Simulation summary

r2SCAN+rVV10 predicts that Ge₃La₈STe₄ (#166) has a maximum ρλ over the transport axes of 36.1 ×10⁻¹⁶ Ω m². r²SCAN gives Ir₄RhSc₅ (#123) a maximum ρλ over the transport axes of 35.6 ×10⁻¹⁶ Ω m². r²SCAN gives AuMoTi₃ (#63) a maximum ρλ over the transport axes of 63.9 ×10⁻¹⁶ Ω m². r²SCAN gives AgOY (#129) a maximum ρλ over the transport axes of 334 ×10⁻¹⁶ Ω m².